First-principles data

(100)-oriented Pt2TiMg surface (I4/mmm)
functional: DFT-r2SCAN
surface energy γ: 1.71 J/m2

(10-11)-oriented Ba3Si6O12N2 surface (P-3)
functional: DFT-r2SCAN
surface energy γ: 1.16 J/m2

(100)-oriented Pt3Pd12Fe surface (Im-3m)
functional: DFT-r2SCAN
surface energy γ: 1.84 J/m2

In2Se2S (I41md), (310) surface
functional: r2SCAN+rVV10
remark: perhaps lowered by a distortion
surface energy γ: 0.50 J/m2

(132)-oriented Au3Y surface (Cmcm)
functional: DFT-r2SCAN
surface energy γ: 1.06 J/m2

(100)-oriented ScPd2LiTe2 surface (P-4m2)
functional: r2SCAN+rVV10
remark: may be polar
surface energy γ: 1.01 J/m2

SnO2 (P21/c), (20-1) surface
functional: r2SCAN+rVV10
surface energy γ: 1.82 J/m2

(012)-oriented TaMgLaSrO6 surface (P21)
functional: DFT-r2SCAN
surface energy γ: 1.47 J/m2